* CuSe (F-43m), (110) facet, 5.7 Å thick film: PBE+D3 (remark: doubtful: it includes the strain energy of another functional's geometry) surface formation energy 0.79 J/m²
* B2 AlNi, (110) facet, 16.4 Å thick film: MACE-MPA-0 (machine-learned potential) surface formation energy 1.57 J/m²
* LiBi (P4/mmm), (110) surface, 4.7 Å film: DFT-PBE (remark: doubtful: it includes the strain energy of another functional's geometry) surface formation energy 0.37 J/m²
* karrooite (Ti2MgO5) (Cmcm), (001) facet, 5.1 Å thick film: rigid-ion Morse (force field) surface formation energy 1.44 J/m²
* fluorite-type PtAl2 (Fm-3m), (110) surface, 16.8 Å film: DFT-PBE surface formation energy 1.33 J/m²
* Ni2CaP2 (I4/mmm), (100) facet, 3.9 Å thick film: DFT-PBEsol surface formation energy 1.27 J/m²
* MnP-type PtGe (Pnma), (001) facet, 12.1 Å thick film: DFT-r2SCAN surface formation energy 1.24 J/m²
* antifluorite Na2Se, (110) facet, 14.5 Å thick film: DFT-PBE surface formation energy 0.34 J/m²
* Zn2AsBr (R3m), (11-20) facet, 4.1 Å thick film: SevenNet-0 (machine-learned potential) surface formation energy 0.09 J/m²
* zinc-blende InP, (110) facet, 6.2 Å thick film: PBE+D3(BJ) surface formation energy 0.87 J/m²; vs observed: surface energy = 0.86 J/m² ((110) face, fracture surface energy)
* CuSrBaO3 (Imm2), (010) facet, 8.0 Å thick film: DFT-PBE (remark: doubtful: it includes the strain energy of another functional's geometry) surface formation energy 0.76 J/m²
* InGaAlAs3 (Imm2), (010) surface, 10.3 Å film: WC (remark: doubtful: it includes the strain energy of another functional's geometry) surface formation energy 0.69 J/m²
* ZnMgSe2 (P63mc), (10-10) facet, 10.8 Å thick film: PET-MAD-S 1.6 (machine-learned potential) surface formation energy 0.53 J/m²
* MoWN2 (Pmm2), (100) facet, 10.0 Å thick film: DFT-PBEsol surface formation energy 2.15 J/m²
* ZnCd2Se3 (I-4m2), (100) facet, 4.3 Å thick film: DFT-PBE surface formation energy 0.22 J/m²
* CsCl-type FeCo, (110) facet, 6.0 Å thick film: DFT-PBEsol (remark: doubtful: it includes the strain energy of another functional's geometry) surface formation energy 2.63 J/m²